Calculated properties

DFT (r2SCAN) predicts that the (10-110) surface of Hf4TiN5 (hafnium titanium nitride) in R-3m (remark: on (1 0 −1 10), O next to Hf, H to N) has a r2SCAN dissociative adsorption energy of H2O (adjacent fragments) of -1.18 eV.
DFT (r2SCAN) predicts that the (010) surface of Ba3SrSn2RuO10 in Cmmm (remark: on (010), O next to Ba and Sr, H to O) has a r2SCAN dissociative adsorption energy of H2O (adjacent fragments) of -1.09 eV.
DFT (r2SCAN) gives the (111) surface of gamma′-Pt3Al (remark: on (111), O next to Al and Pt, H to Pt) a r2SCAN dissociative adsorption energy of H2O (adjacent fragments) of -0.58 eV.
DFT (r2SCAN) predicts that the (301) surface of Ni-Cu-Al compound Ni4Cu4Al in I4/mmm (remark: on (301), O next to Al and Ni, H to Cu and Ni) has a r2SCAN dissociative adsorption energy of H2O (adjacent fragments) of -1.25 eV.
DFT (r2SCAN) gives the (001) surface of α-Sr2VO4 (remark: on (001), O next to Sr, H to O) a r2SCAN dissociative adsorption energy of H2O (adjacent fragments) of -1.26 eV.
DFT (r2SCAN) predicts that the (001) surface of TaW5Si2 (tantalum tungsten silicide) in Pmma (remark: on (001), next to Si) has a r2SCAN dissociative adsorption energy of H2O (adjacent fragments) of -1.62 eV.
DFT (r2SCAN) gives the (001) surface of LiSi8As3 in P2_1/m (remark: on (001), O next to Li, H to As) a r2SCAN dissociative adsorption energy of H2O (adjacent fragments) of -1.32 eV.
DFT (r2SCAN) predicts that the (0001) surface of Au3Ti6N4 (gold titanium nitride) in R3m (remark: on the second side of (0001), O next to Au, H to Au and Ti) has a r2SCAN dissociative adsorption energy of H2O (adjacent fragments) of 1.23 eV.
DFT (r2SCAN) gives the (010) surface of Nb2BC in Cmcm (remark: on the Nb side of (010), next to Nb) a r2SCAN dissociative adsorption energy of H2O (adjacent fragments) of -3.04 eV.
DFT (r2SCAN) predicts that the (0001) surface of Sc5Hf6N12 (scandium hafnium nitride) in P-3m1 (remark: on (0001), O next to Hf, H to N) has a r2SCAN dissociative adsorption energy of H2O (adjacent fragments) of -1.46 eV.
DFT (r2SCAN) predicts that the (010) surface of Fe5Co9NiSi5 (iron cobalt nickel silicide) in Pmn2_1 (remark: on (010), O next to Co and Fe, H to Co, Fe and Ni) has a r2SCAN dissociative adsorption energy of H2O (adjacent fragments) of -0.74 eV.
DFT (r2SCAN) predicts that the (010) surface of Mn3N in Cmmm (remark: on (010), next to Mn) has a r2SCAN dissociative adsorption energy of H2O (adjacent fragments) of -0.69 eV.
DFT (r2SCAN) gives the (11-3) surface of Ni5Pt10CuZn3Al in Pm (remark: on the first side of (11−3), O next to Al and Ni, H to Ni and Pt) a r2SCAN dissociative adsorption energy of H2O (adjacent fragments) of -1.14 eV.
DFT (r2SCAN) gives the (100) surface of MgZr3N4 (magnesium zirconium nitride) in I4/mmm (remark: on (100), O next to Zr, H to N) a r2SCAN dissociative adsorption energy of H2O (adjacent fragments) of -1.17 eV.
DFT (r2SCAN) gives the (111) surface of Ni3PtN in Pm-3m (remark: on (111), O next to Ni, H to Pt) a r2SCAN dissociative adsorption energy of H2O (adjacent fragments) of -1.44 eV.
DFT (r2SCAN) predicts that the (0001) surface of HfC3 (hafnium carbide) in P-3 (remark: on (0001), next to C) has a r2SCAN dissociative adsorption energy of H2O (adjacent fragments) of 1.52 eV.
DFT (r2SCAN) gives the (001) surface of Hf-Ti-Os-Au compound Hf2TiOs2Au2 in I4/mmm (remark: on (001), O next to Au, H to Au and Hf) a r2SCAN dissociative adsorption energy of H2O (adjacent fragments) of 0.88 eV.
DFT (r2SCAN) predicts that the (0001) surface of Zr3Au2C2 in R-3m (remark: on (0001), O next to Au, H to Au and Zr) has a r2SCAN dissociative adsorption energy of H2O (adjacent fragments) of 0.48 eV.
DFT (r2SCAN) predicts that the (10-10) surface of AlZr3N2 in P63/mmc (remark: on (10−10), O next to Zr, H to Al and Zr) has a r2SCAN dissociative adsorption energy of H2O (adjacent fragments) of -2.06 eV.
DFT (r2SCAN) predicts that the (0001) surface of Hf2TiAu2C2 (hafnium titanium gold carbide) in R-3m (remark: on (0001), O next to Au, H to Au and Hf) has a r2SCAN dissociative adsorption energy of H2O (adjacent fragments) of 0.64 eV.
DFT (r2SCAN) predicts that the (010) surface of Mo-Co-Ir compound MoCoIr2 in Cmcm (remark: on (010), O next to Ir and Mo, H to Ir) has a r2SCAN dissociative adsorption energy of H2O (adjacent fragments) of -0.80 eV.
DFT (r2SCAN) gives the (310) surface of Nb4MoC5 (niobium molybdenum carbide) in I4/m (remark: on (310), O next to Nb, H to C) a r2SCAN dissociative adsorption energy of H2O (adjacent fragments) of -0.86 eV.
DFT (r2SCAN) gives the (111) surface of Ni12Pd4B (nickel palladium boride) in Im-3m (remark: on the B side of (111), O next to B, H to Ni) a r2SCAN dissociative adsorption energy of H2O (adjacent fragments) of -2.46 eV.
DFT (r2SCAN) gives the (112) surface of Pt-Cu-Zn-Al compound Pt4Cu2ZnAl in P4/mmm (remark: on (112), O next to Al and Cu, H to Cu and Pt) a r2SCAN dissociative adsorption energy of H2O (adjacent fragments) of -1.18 eV.